Computed values

monolayer In₂S₃ in the α-In₂Se₃ structure, at -1% biaxial strain, uniform polarization reversal at fixed lattice, starting with the fourfold metal below and sixfold above, s is the path length over all atoms by r2SCAN+rVV10 (remark: not checked against measurements) -> height of the middle anion above the metals' mean at s = 5.61 Å -0.37 Å